DFT results

AuMo2 (I4/mmm), at 5 GPa
functional: r2SCAN
average DOS within approximately ±0.2 eV of the Fermi level: 0.658 states/eV per atom
mean carrier speed at the Fermi energy: 5.826 10⁵ m/s

In5Ag2 (C2/m)
functional: HSE06
average DOS within approximately ±0.2 eV of the Fermi level: 0.343 states/eV per atom

CuYSi (P4/nmm)
functional: optB88-vdW
average DOS within approximately ±0.2 eV of the Fermi level: 0.355 states/eV per atom

Hg5Cu4Mn (P4/mmm), (001)-plane biaxial strain: +2.4%
functional: MS2
average DOS within approximately ±0.2 eV of the Fermi level: 0.308 states/eV per atom
spin polarisation near the Fermi level: -18.19 %
largest on-site spin moment: 4.057 μB

MAX-phase GaTi2N, uniaxial [0001] strain of +2.25%
functional: HSE06
average DOS within approximately ±0.2 eV of the Fermi level: 0.298 states/eV per atom
strain energy per atom: 4.889 meV per atom
axial stress under uniaxial loading (tensile positive): 5.833 GPa

Zr4CuIn3 (P4/mmm)
functional: r2SCAN
average DOS within approximately ±0.2 eV of the Fermi level: 0.560 states/eV per atom
Voigt–Reuss–Hill shear modulus: 49.31 GPa
aggregate Young's modulus Y (VRH): 127.8 GPa
C11: 165.2 GPa
C12: 64.63 GPa
C13: 82.39 GPa

Zn3Co (I4/mmm), lattice fixed to that of CoNi3
functional: r2SCAN
average DOS within approximately ±0.2 eV of the Fermi level: 0.281 states/eV per atom
mean carrier speed at the Fermi energy: 6.032 10⁵ m/s
spin polarisation near the Fermi level: -9.65 %
largest on-site spin moment: 1.162 μB

Ni2PdPt2Mn5 (P4/mmm)
functional: PBEsol
average DOS within approximately ±0.2 eV of the Fermi level: 0.607 states/eV per atom
spin polarisation near the Fermi level: -32.76 %
largest on-site spin moment: 3.714 μB